Computed values

orthorhombic CoTa2S5 [#63]; r2SCAN+rVV10; formation energy -1.03 eV per atom